Calculations on the reaction CHCHCHCC* + O* → CCHCHCC* + OH* on the Ru(10-11) surface with rev-vdW-DF2 yield a C-H bond length in the transition state (breaking bond) of 1.38 Å, a TS H···O distance (bond formation) of 1.21 Å, a rigid-slab imaginary frequency at the first-order saddle point, given as a positive number of 1384 1/cm, a q_Bader(ads) at the TS of -1.75 e and a zero-point energy correction to the forward activation energy of -0.14 eV.